{"formula": "Pt₃NiS₈", "sg": "R3̄m", "case": "+1.6% biaxial strain in the (10-10) plane", "xc": "r2SCAN+D3(BJ)", "strain-induced change in total energy [meV/atom]": 3.079, "average in-plane stress (σxx + σyy)/2 (tensile > 0) [GPa]": 1.687}